Computed values

- S5TeTi3 [No. 156]: r²SCAN+rVV10 D(EF) with spin-orbit interaction 0.25 per eV per atom
- magnesium cadmium iodide MgCd2I6 [No. 12]: r²SCAN+rVV10 m*_DOS,h 3.7 mₑ, valence-band effective DOS at 300 K 1.8e+20 cm^-3, ΔE(VB1–VB2) 0.03 eV
- LaCuFeO4(O2) [P1]: r²SCAN+U stiffness coefficient c11 108 GPa, stiffness coefficient c12 46.9 GPa, stiffness coefficient c13 53.9 GPa, stiffness coefficient c22 116 GPa, stiffness coefficient c23 55.5 GPa, stiffness coefficient c33 148 GPa
- Li2FeSnO4 [C2/c]: r²SCAN+U ΔEf -1.93 eV/atom